DFT (r2SCAN) run on boron-doped 4H-SiC (P6_3mc) with [B_C] = 3.8×10²⁰ cm⁻³ (0.781% of that sublattice), neutral impurity under periodic boundary conditions, cubic-like (k) site surrounded by 4 Si, site-symmetry group 3m, cell held at the undoped r2SCAN lattice, without spin-orbit coupling (remark: not checked against measurements; another form is close in energy, and other methods may prefer it; its carriers are neither clearly free nor bound; the valence band edge is ill-defined) finished: calculated average minority-spin in-gap impurity band energy relative to the VBM = 0.16 eV, calculated E_bottom(in-gap impurity band, minority spin) − E_VBM = -0.01 eV, calculated in-gap IB maximum, E_max − E_v (minority spin) = 0.25 eV, band filling of the minority-spin impurity states in the gap = 36 %, in-gap IB weight on B (minority spin, ↓) = 16 %, proportion of the impurity-induced minority-spin gap states on the boron atom's nearest neighbours = 15 %
TASK on r²SCAN geometries run on Bi-substituted SnO₂ (P42/mnm, Sn-site dopant fraction x = 6.25%, N_Bi = 1.7×10²¹ cm⁻³), non-SOC calculation, ordered array of neutral impurities, host at its undoped r2SCAN lattice constants (remark: not checked against measurements; its carriers are neither clearly free nor bound) finished: calculated average minority-spin in-gap impurity band energy relative to the VBM = 2.20 eV, calculated E_bottom(in-gap impurity band, minority spin) − E_VBM = 1.66 eV, calculated in-gap IB maximum, E_max − E_v (minority spin) = 2.35 eV, band filling of the minority-spin impurity states in the gap = 2 %, in-gap IB weight on Bi (minority spin, ↓) = 32 %, proportion of the impurity-induced minority-spin gap states on the bismuth atom's nearest neighbours = 48 %
LAK on r²SCAN geometries run on GaN (space group P63mc) with 1.39% Cd occupancy of the Ga sites (6.1×10²⁰ Cd atoms per cm³), non-SOC calculation, ordered array of neutral impurities, host at its undoped r2SCAN lattice constants (remark: not checked against measurements; its carriers are neither clearly free nor bound; the valence band edge is ill-defined) finished: calculated average minority-spin in-gap impurity band energy relative to the VBM = 0.07 eV, calculated E_bottom(in-gap impurity band, minority spin) − E_VBM = 0.01 eV, calculated in-gap IB maximum, E_max − E_v (minority spin) = 0.15 eV, band filling of the minority-spin impurity states in the gap = 41 %, in-gap IB weight on Cd (minority spin, ↓) = 8 %, proportion of the impurity-induced minority-spin gap states on the cadmium atom's nearest neighbours = 32 %
LAK on r²SCAN geometries run on 3C-SiC:B (F-43m, 0.926% of C sites, [B] = 4.5×10²⁰ cm⁻³), non-SOC calculation, ordered array of neutral impurities, host at its undoped r2SCAN lattice constants (remark: not checked against measurements; its carriers are neither clearly free nor bound; the valence band edge is ill-defined) finished: calculated average minority-spin in-gap impurity band energy relative to the VBM = 0.14 eV, calculated E_bottom(in-gap impurity band, minority spin) − E_VBM = 0.00 eV, calculated in-gap IB maximum, E_max − E_v (minority spin) = 0.23 eV, band filling of the minority-spin impurity states in the gap = 69 %, in-gap IB weight on B (minority spin, ↓) = 17 %, proportion of the impurity-induced minority-spin gap states on the boron atom's nearest neighbours = 17 %